Calculated properties

amorphous Si3N4 with 4.3×10¹⁴ cm⁻² NH2 and 4.3×10¹⁴ cm⁻² NH, reaction N-H* + MoCl5 → N-MoCl4* + HCl at a full inhibitor layer of CF3COOH (bound by CF3COOH + NH2* → C2O2F3* + NH3; 3.4 per nm²), less one molecule per cell,, 1.16 nm² cell, gas at 10 Pa / transition-state theory on HSE06-D3(BJ)//r2SCAN+rVV10 (remark: not checked against measurements; its edge-sharing tetrahedra may be unusually reactive; one patch of a glass that a learned potential made; the slab has a lower form; with estimated vibrations) / Arrhenius activation energy referenced to the adsorbed state at 400 °C: 1.35 eV / log10 of the surface reaction rate constant relative to the adsorbed state, k in s⁻¹, T = 400 °C: 3.1 / log10 of the reverse rate constant in s⁻¹ at 400 °C: 11.9 / log10 of the reaction probability at 400 °C: -6.5
gas-phase dissociative ionization e⁻ + TaCpCl4 → TaCpCl3⁺ + Cl + 2 e⁻ / r2SCAN-D4//ωB97X-D3(BJ) (remark: not checked against measurements) / thermochemical threshold at 0 K: 9.67 eV
gaseous Re(O)Me, name: methyloxorhenium / r2SCAN-D4//ωB97X-D3(BJ) (remark: the singlet is spin-contaminated, so the true gap is probably about twice this) / ΔE(triplet → singlet) excluding zero-point energy: 0.16 eV
Mo (Im-3m), randomly distributed N interstitials, 3.0 per 100 lattice sites, atoms at rest, averaged over directions / LDA + Kubo-Greenwood on PBEsol geometries (remark: not checked against measurements) / ρ_0: 19.0 μΩ cm / residual electrical resistivity normalized by defect concentration: 6.3 μΩ cm per % of sites